Calculated properties

Sc3GaO (space group Pm-3m)
functional: LDA
N(E) within ~0.4 eV of EF: 0.643 states/eV per atom

La6AlInC2 (space group Fm-3m)
functional: LDA
N(E) within ~0.4 eV of EF: 0.733 states/eV per atom